DFT results

AgCu3Sn3 (I4mm); MACE-MPA-0 (machine-learned potential); lowest zone-centre optic mode frequency (negative when imaginary): 28.09 cm⁻¹
TaCoCu4 (F-43m); MACE-MPA-0 (machine-learned potential); lowest zone-centre optic mode frequency (negative when imaginary): 76.36 cm⁻¹
Mg3RuPd2Pb3 (P-62m); PET-OMAD-S (machine-learned potential); lowest zone-centre optic mode frequency (negative when imaginary): 67.40 cm⁻¹
NaCuSe (P63/mmc); PBEsol; lowest zone-centre optic mode frequency (negative when imaginary): 48.90 cm⁻¹
tetragonal PdF2; PBEsol (remark: doubtful); lowest zone-centre optic mode frequency (negative when imaginary): 63.11 cm⁻¹
MgTaCoAu (P4mm); PET-OMat-S (machine-learned potential); lowest zone-centre optic mode frequency (negative when imaginary): 74.16 cm⁻¹
Sn2CuIn2 (C2/m); PET-OMat-S (machine-learned potential); lowest zone-centre optic mode frequency (negative when imaginary): 16.27 cm⁻¹
TiMoCN (P4/mmm), using the TiZrCN cell parameters; optB88-vdW; lowest zone-centre optic mode frequency (negative when imaginary): 103.9 cm⁻¹
LiVPtCd (F-43m); PBEsol; lowest zone-centre optic mode frequency (negative when imaginary): 169.4 cm⁻¹
URuSn5 (P4/mmm); PBEsol; lowest zone-centre optic mode frequency (negative when imaginary): 59.39 cm⁻¹
Mo2NbGe2 (P4/mbm); SevenNet-l3i5 (machine-learned potential); lowest zone-centre optic mode frequency (negative when imaginary): 34.99 cm⁻¹
RhInCu2 (Pmm2); PBEsol; lowest zone-centre optic mode frequency (negative when imaginary): 75.61 cm⁻¹